Computed values

Compound; Space group; System; Method; Result
Co2Ge; Pnma; +2% (010) biaxial strain, out-of-plane dimension fixed; vdW-DF2; "DOS near EF (about ±0.4 eV) 1.008 states/eV per atom; spin polarization near the Fermi level -32.95 %; maximum local spin moment 0.768 μ_B"
InBSb2; R3; -; PBE+D3(BJ); DOS near EF (about ±0.4 eV) 0.421 states/eV per atom
PdCoSi4; R-3m; P = 16 GPa; PBEsol; DOS near EF (about ±0.4 eV) 0.191 states/eV per atom
PbSiCSn; P3m1; at 3 GPa; rev-vdW-DF2; DOS near EF (about ±0.4 eV) 0.341 states/eV per atom
HfWO4; Pc; uniaxially strained by +3% along [001]; PBEsol; DOS near EF (about ±0.4 eV) 0.354 states/eV per atom
Pt2Ni6GeSi7; Pm; -; LDA; DOS near EF (about ±0.4 eV) 0.305 states/eV per atom
Si8C5Ge3; Cm; uniaxially strained by +1.2% along [001]; PBEsol; "DOS near EF (about ±0.4 eV) 0.147 states/eV per atom; strain energy per atom 1.257 meV per atom; σ (uniaxial, tension positive) 2.666 GPa"
Ir2Al9; P21/c; uniaxially strained by -3.6% along [001]; LDA; DOS near EF (about ±0.4 eV) 0.216 states/eV per atom
WTaS4; P-3m1; -; LDA; DOS near EF (about ±0.4 eV) 0.319 states/eV per atom
Zr5AgSb3; P63/mcm; -; WC; DOS near EF (about ±0.4 eV) 0.658 states/eV per atom
Fe7Ge4; P-6m2; +1% biaxial strain in the (11-20) plane; rev-vdW-DF2; "DOS near EF (about ±0.4 eV) 0.906 states/eV per atom; spin polarization near the Fermi level -34.98 %; maximum local spin moment 2.339 μ_B"
C14 TaMn2; -; -; WC; DOS near EF (about ±0.4 eV) 1.408 states/eV per atom